First-principles data

[rVV10] MoNbS8W2 (Pm), nanosheet, 1 layer thick: cleavage energy = 0.50 J/m2
[r2SCAN] SSb2SeTe, nanosheet (remark: doubtful: the cell's symmetry or starting geometry may have kept it from a lower structure): lattice parameter a = 4.089 Å, length of lattice vector b = 21.11 Å, thickness d from the bottommost to the topmost atom = 7.322 Å
[PBE0] Mo2VSe2Te4 (P3m1): calculated energy of the lowest unoccupied state relative to the highest occupied state = 0.000 eV, maximum spin magnetic moment on a single atom = 1.267 Bohr magnetons
[r2SCAN+SOC] Ca5GeZn4 (110) (P4/mmm), thickness t = 5.1 Å (remark: doubtful: it includes the strain energy of another functional's geometry): surface energy per unit area = 0.67 J/m2
[PBEsol] GaPSr (Pnma), Cl-for-P substitution (ClP), 1 in every 8 substituted: substitution energy = -0.55 eV
[PET-OMAD-S (machine-learned potential)] AuInY (10-10) (P-62m), thickness t = 19.8 Å: surface energy per unit area = 1.27 J/m2
[PBEsol] chalcopyrite zinc germanium diphosphide (I-42d), Co-for-Zn substitution (CoZn), 1 in every 8 substituted (remark: doubtful): total spin moment per cell = 0.185 Bohr magnetons, maximum spin magnetic moment on a single atom = 0.107 Bohr magnetons
[r2SCAN] AsMnO6Sr2 (I4/m), neutral Mn vacancy (VMn), 40-site supercell, all Δμ = 0 relative to the elemental phases: formation energy E_f = 4.90 eV